Computed values

Calculations on monoclinic distrontium silicate with r2SCAN yield a mean on site force constant (Sr) of 119 N/m, a mean on site force constant (Si) of 749 N/m and a mean on site force constant (O) of 251 N/m.
Calculations on skutterudite ThOs$_{4}$As$_{12}$ with r2SCAN yield a mean on site force constant (Th) of 60 N/m, a mean on site force constant (Os) of 325 N/m and a mean on site force constant (As) of 200 N/m.
With r2SCAN, we obtain for tetragonal CdBeO$_{2}$ [I$\bar{4}$2d, tetragonal] a mean on site force constant (Cd) of 158 N/m, a mean on site force constant (Be) of 226 N/m and a mean on site force constant (O) of 225 N/m.
With r2SCAN, we obtain for orthorhombic CaMgGe [Pnma, orthorhombic] a mean on site force constant (Ca) of 65 N/m, a mean on site force constant (Mg) of 75 N/m and a mean on site force constant (Ge) of 85 N/m.
Calculations on rhombohedral lithium hexafluoroniobate [R$\bar{3}$, rhombohedral] with r2SCAN yield a mean on site force constant (Li) of 46 N/m, a mean on site force constant (Nb) of 709 N/m and a mean on site force constant (F) of 151 N/m.
With r2SCAN, we obtain for orthorhombic Na$_{2}$PdSe$_{2}$ [Cmc2$_{1}$, orthorhombic] a mean on site force constant (Na) of 28 N/m, a mean on site force constant (Pd) of 169 N/m and a mean on site force constant (Se) of 105 N/m.
With r2SCAN, we obtain for rhombohedral lanthanum sulphate [R$\bar{3}$c, rhombohedral] a mean on site force constant (La) of 206 N/m, a mean on site force constant (S) of 1246 N/m and a mean on site force constant (O) of 354 N/m.
Calculations on monoclinic Ca$_{2}$InNbO$_{6}$ [P2$_{1}$/c, monoclinic] with r2SCAN yield a mean on site force constant (Ca) of 121 N/m, a mean on site force constant (In) of 277 N/m, a mean on site force constant (Nb) of 456 N/m and a mean on site force constant (O) of 184 N/m.
With r2SCAN, we obtain for PbCl2-type calcium difluoride a mean on site force constant (Ca) of 143 N/m and a mean on site force constant (F) of 92 N/m.
Calculations on triclinic Rb$_{2}$UO$_{2}$Cl$_{4}$·2H$_{2}$O [P$\bar{1}$, triclinic] with r2SCAN yield a mean on site force constant (Rb) of 31 N/m, a mean on site force constant (U) of 714 N/m, a mean on site force constant (O) of 413 N/m, a mean on site force constant (H) of 286 N/m and a mean on site force constant (Cl) of 53 N/m.
Calculations on hexagonal CsTlY$_{2}$S$_{4}$ [P$\bar{6}$m2, hexagonal] with r2SCAN+rVV10 yield a mean on site force constant (Cs) of 42 N/m, a mean on site force constant (Tl) of 27 N/m, a mean on site force constant (Y) of 133 N/m and a mean on site force constant (S) of 92 N/m.
Calculations on CsVCl3 [P63/mmc] with r2SCAN+U+rVV10 yield a mean on site force constant (Cs) of 26 N/m, a mean on site force constant (V) of 159 N/m and a mean on site force constant (Cl) of 73 N/m.